Calculated properties

## monoclinic SnSr2I6 (space group No. 12), (001) plane strained biaxially by -1.5%
r2SCAN+D3(BJ) results
maximum distance from I to its first-shell neighbors: 3.278 Å
out-of-plane strain normal to (001): 1.547 %

## MgSbSe2I (space group C2/m), +1.6% uniaxial strain along [100]
DFT-r2SCAN results
maximum distance from I to its first-shell neighbors: 2.847 Å
average transverse strain: -0.275 %

## orthorhombic LaBrI2 (space group No. 63), (010) plane strained biaxially by +3%
HSE06+D3 results
maximum distance from I to its first-shell neighbors: 3.514 Å
out-of-plane strain normal to (010): -1.768 %

## monoclinic IBr (space group No. 14), at a pressure of 1 GPa
rVV10 results
maximum distance from I to its first-shell neighbors: 3.005 Å
volume change: -5.807 %

## Rb2HfBr4I2 (space group C2/m), -1.2% uniaxial strain along [010]
DFT-r2SCAN results
maximum distance from I to its first-shell neighbors: 2.874 Å
average transverse strain: 0.324 %

## monoclinic CaClI (space group No. 12), at a pressure of 0.5 GPa
HSE06+D3 results
maximum distance from I to its first-shell neighbors: 3.135 Å
volume change: -4.220 %

## monoclinic GaCl2I (space group No. 12), at a pressure of 3 GPa
HSE06+D3 results
maximum distance from I to its first-shell neighbors: 2.450 Å
volume change: -23.42 %

## LuBrI2 (space group P21/m), -1.5% biaxial strain in the (010) plane
r2SCAN+D3(BJ) results
maximum distance from I to its first-shell neighbors: 3.026 Å
out-of-plane strain normal to (010): 0.344 %

## monoclinic GaBrI2 (space group No. 12), at a pressure of 4.5 GPa
HSE06+D3 results
maximum distance from I to its first-shell neighbors: 2.463 Å
volume change: -27.71 %